Simulation summary

TaPbSe2 in P-6m2, (11-20) surface, 3.4 Å film; PBEsol; mean nearest-neighbour distance: 2.642 Å; distance between the top and bottom atomic planes of the slab: 2.184 Å; shortest interatomic contact: 2.533 Å
Rh<sub>2</sub>Sn in Pnma, orthorhombic, (010) surface, 6.3 Å film; PBEsol; mean nearest-neighbour distance: 2.619 Å; distance between the top and bottom atomic planes of the slab: 4.468 Å; shortest interatomic contact: 2.569 Å
HfZrCN in R3m, (11-20) surface, 6.5 Å film; PBE; mean nearest-neighbour distance: 2.145 Å; distance between the top and bottom atomic planes of the slab: 4.836 Å; shortest interatomic contact: 2.110 Å
Al5P3As2 in R3m, (11-20) surface, 3.9 Å film; PBEsol; mean nearest-neighbour distance: 2.323 Å; distance between the top and bottom atomic planes of the slab: 2.582 Å; shortest interatomic contact: 2.295 Å
SnF<sub>2</sub> in Fm-3m, cubic, (111) surface, 6.7 Å film; PBEsol (remark: doubtful); mean nearest-neighbour distance: 2.251 Å; distance between the top and bottom atomic planes of the slab: 3.782 Å; shortest interatomic contact: 2.184 Å
Ti in P6/mmm, hexagonal, (11-20) surface, 9.1 Å film; PBE; mean nearest-neighbour distance: 2.668 Å; distance between the top and bottom atomic planes of the slab: 6.775 Å; shortest interatomic contact: 2.588 Å
CoNiSi<sub>4</sub> in R-3m, rhombohedral, (11-20) surface, 7.6 Å film; PBE; mean nearest-neighbour distance: 2.321 Å; distance between the top and bottom atomic planes of the slab: 5.837 Å; shortest interatomic contact: 2.294 Å
Hg<sub>2</sub>AsI in R3m, rhombohedral, (11-20) surface, 9.0 Å film; PBEsol; mean nearest-neighbour distance: 2.593 Å; distance between the top and bottom atomic planes of the slab: 7.329 Å; shortest interatomic contact: 2.487 Å
Cd<sub>2</sub>ZnTe<sub>3</sub> in P3m1, trigonal, (11-20) surface, 9.2 Å film; PBE; mean nearest-neighbour distance: 2.729 Å; distance between the top and bottom atomic planes of the slab: 7.575 Å; shortest interatomic contact: 2.623 Å
Al5InSb6 in P31m, (10-10) surface, 6.5 Å film; LDA; mean nearest-neighbour distance: 2.648 Å; distance between the top and bottom atomic planes of the slab: 5.059 Å; shortest interatomic contact: 2.614 Å
GaAl<sub>2</sub>P<sub>3</sub> in P3m1, trigonal, (11-20) surface, 5.8 Å film; LDA; mean nearest-neighbour distance: 2.321 Å; distance between the top and bottom atomic planes of the slab: 4.221 Å; shortest interatomic contact: 2.298 Å
ordered Mg<sub>0.5</sub>Zn<sub>0.5</sub>O in P-6m2, hexagonal, (11-20) surface, 8.8 Å film; PBE; mean nearest-neighbour distance: 1.990 Å; distance between the top and bottom atomic planes of the slab: 7.188 Å; shortest interatomic contact: 1.956 Å
beta-Mn2V2O7 in C2/m, (110) surface, 5.1 Å film; PBE; mean nearest-neighbour distance: 1.791 Å; distance between the top and bottom atomic planes of the slab: 4.196 Å; shortest interatomic contact: 1.721 Å
SrGaAl<sub>2</sub>As in P3m1, trigonal, (11-20) surface, 6.4 Å film; r2SCAN; mean nearest-neighbour distance: 2.657 Å; distance between the top and bottom atomic planes of the slab: 4.871 Å; shortest interatomic contact: 2.487 Å
LiCuClBr in P3m1, (11-20) surface, 3.9 Å film; PBEsol; mean nearest-neighbour distance: 2.265 Å; distance between the top and bottom atomic planes of the slab: 2.453 Å; shortest interatomic contact: 2.205 Å
SiAs, two-dimensional crystal; PBEsol; mean nearest-neighbour distance: 2.358 Å; thickness d from the bottommost to the topmost atom: 4.848 Å; average distance from As to its 3 nearest neighbors: 2.390 Å
Li<sub>2</sub>AgAl in F-43m, cubic, (110) surface, 8.8 Å film; PBEsol; mean nearest-neighbour distance: 2.620 Å; distance between the top and bottom atomic planes of the slab: 6.742 Å; shortest interatomic contact: 2.557 Å
α-TiCl<sub>3</sub> in R-3, rhombohedral, two-dimensional crystal, 1 layer; rev-vdW-DF2; mean nearest-neighbour distance: 2.414 Å; thickness d from the bottommost to the topmost atom: 2.813 Å; unit-cell parameter a: 5.953 Å
ordered Sc<sub>0.5</sub>In<sub>0.5</sub>N in P4/mmm, tetragonal, (110) surface, 4.6 Å film; r2SCAN; mean nearest-neighbour distance: 2.201 Å; distance between the top and bottom atomic planes of the slab: 2.383 Å; shortest interatomic contact: 2.112 Å
Ta<sub>3</sub>CN<sub>2</sub> in Amm2, orthorhombic, (010) surface, 18.5 Å film; PBE; mean nearest-neighbour distance: 2.075 Å; distance between the top and bottom atomic planes of the slab: 17.47 Å; shortest interatomic contact: 1.977 Å
Pt2Mo-type VNi<sub>2</sub> in Immm, orthorhombic, (001) surface, 7.5 Å film; PBEsol; mean nearest-neighbour distance: 2.458 Å; distance between the top and bottom atomic planes of the slab: 6.155 Å; shortest interatomic contact: 2.447 Å
Y5Ru2 in C2/c, (001) surface, 7.1 Å film; PBEsol; mean nearest-neighbour distance: 2.656 Å; distance between the top and bottom atomic planes of the slab: 5.866 Å; shortest interatomic contact: 2.558 Å
C54-TiSi<sub>2</sub>, (010) surface, 4.1 Å film; PBE; mean nearest-neighbour distance: 2.483 Å; distance between the top and bottom atomic planes of the slab: 3.080 Å; shortest interatomic contact: 2.456 Å
Ga<sub>3</sub>SbS<sub>4</sub> in I4/mmm, tetragonal, (100) surface, 5.4 Å film; PBEsol; mean nearest-neighbour distance: 2.493 Å; distance between the top and bottom atomic planes of the slab: 2.838 Å; shortest interatomic contact: 2.463 Å